DFT results

| compound | space group | expt. | method | remark | result |
|---|---|---|---|---|---|
| Cs3CuFeO4 | C2/c | - | r²SCAN | - | largest atomic moment 3.60 μB; magnetisation 0.00 T; lead of parallel spins over the best other order -1 meV per magnetic atom |
| Mg2FeGeO6 | Cc | - | r²SCAN | - | largest atomic moment 2.79 μB; magnetisation 0.00 T; lead of parallel spins over the best other order -128 meV per magnetic atom |
| PbCu2O2(OH)2 | Cc | - | r²SCAN | - | largest atomic moment 0.57 μB; magnetisation 0.00 T; lead of parallel spins over the best other order -53 meV per magnetic atom |
| Li6Co3I14 | P-1 | - | r2SCAN+rVV10 | - | largest atomic moment 2.52 μB; magnetisation 0.00 T; lead of parallel spins over the best other order -6.7 meV per magnetic atom |
| Eu3PbO | Pm-3m | - | r²SCAN | - | largest atomic moment 6.70 μB; magnetisation 1.92 T; size of the spin polarisation at Fermi level 96 %; lead of parallel spins over the best other order 22 meV per magnetic atom |
| 1T-VS2 | P-3m1 | - | r²SCAN | the magnetic order is undecided | largest atomic moment 1.06 μB; magnetisation 0.21 T; size of the spin polarisation at Fermi level 84 %; lead of parallel spins over the best other order 2 meV per magnetic atom |
| Sr3Cu2Cr2O5S2 | I4/mmm | - | r²SCAN | - | largest atomic moment 2.20 μB; magnetisation 0.00 T; lead of parallel spins over the best other order -94 meV per magnetic atom |
| Li3Cr2O5 | P-1 | - | r2SCAN+U | - | largest atomic moment 2.27 μB; magnetisation 0.00 T; lead of parallel spins over the best other order -6 meV per magnetic atom |
| Sr2MnPtO6 | Fm-3m | - | GGA-PBE | - | largest atomic moment 2.54 μB; magnetisation 0.37 T; size of the spin polarisation at Fermi level 16 %; lead of parallel spins over the best other order 40 meV per magnetic atom |
| GdCdAlTiO6 | Pc | - | r2SCANh | - | largest atomic moment 6.88 μB; magnetisation 0.77 T; lead of parallel spins over the best other order 0.0 meV per magnetic atom |
| Sr2FeCrAsO3 | P4/nmm | - | r²SCAN | - | largest atomic moment 2.87 μB; magnetisation 0.00 T; lead of parallel spins over the best other order -141 meV per magnetic atom |
| KCo2F6 | Pmn21 | - | r2SCAN+U | - | largest atomic moment 3.06 μB; magnetisation 0.09 T; lead of parallel spins over the best other order -105 meV per magnetic atom |
| CoCuAl2 | Fm-3m | - | r²SCAN | - | largest atomic moment 0.93 μB; magnetisation 0.00 T; size of the spin polarisation at Fermi level 0.0 %; lead of parallel spins over the best other order -42 meV per magnetic atom |
| GdCo2Cu3 | P6/mmm | GdCo2Cu3 (phase not stated): saturation moment per atom = 0.733 μB (4.2 K) | r²SCAN | - | largest atomic moment 7.20 μB; magnetisation 0.65 T; size of the spin polarisation at Fermi level 58 %; lead of parallel spins over the best other order -53 meV per magnetic atom |
| MoIBr2 | Cmcm | - | HSE | - | largest atomic moment 2.07 μB; magnetisation 0.00 T; lead of parallel spins over the best other order -262 meV per magnetic atom |
| NaCoO2 | I-42d | - | r2SCAN+U | - | largest atomic moment 2.77 μB; magnetisation 0.00 T; lead of parallel spins over the best other order -266 meV per magnetic atom |
| Fe4BP | I422 | - | r²SCAN | - | largest atomic moment 2.42 μB; magnetisation 1.74 T; size of the spin polarisation at Fermi level 42 %; lead of parallel spins over the best other order 74 meV per magnetic atom |
| V2FeB2 | P4/mbm | - | r²SCAN | - | largest atomic moment 2.12 μB; magnetisation 0.00 T; size of the spin polarisation at Fermi level 0.0 %; lead of parallel spins over the best other order -43.9 meV per magnetic atom |
| vanadium(III) oxyfluoride | P21/c | - | GGA-PBE | - | largest atomic moment 1.50 μB; magnetisation 0.69 T; size of the spin polarisation at Fermi level 100 %; lead of parallel spins over the best other order 1 meV per magnetic atom |
| Lu6Os7Ge5 | P-62m | - | r²SCAN | - | largest atomic moment 0.23 μB; magnetisation 0.02 T; size of the spin polarisation at Fermi level 6 %; lead of parallel spins over the best other order 10 meV per magnetic atom |
| K2Os2O3F9 | R3 | - | r2SCAN+rVV10 | the magnetic order is undecided | largest atomic moment 1.40 μB; magnetisation 0.16 T; lead of parallel spins over the best other order 0.0 meV per magnetic atom |
| BeMnSiO4 | Pc | - | r2SCAN+U | - | largest atomic moment 4.14 μB; magnetisation 0.00 T; lead of parallel spins over the best other order -7 meV per magnetic atom |
| BaLa3Fe4O12 | R32 | - | r2SCAN+U | - | largest atomic moment 3.90 μB; magnetisation 0.00 T; size of the spin polarisation at Fermi level 0.0 %; lead of parallel spins over the best other order -110 meV per magnetic atom |
| LaRhSbO6 | P312 | - | r²SCAN | - | largest atomic moment 0.52 μB; magnetisation 0.09 T |